| crystal | case | theory | remark | Hirshfeld partial charge on gallium [e] | Hirshfeld ρ$_s$(Ga) |
|---|---|---|---|---|---|
| gaseous GaMe3(thf)⁻ | doublet, in loosely held pieces, anion of: trimethyl(tetrahydrofuran)gallium | ωB97X-D3(BJ) | the ion is at best metastable | 0.08 | 0.68 |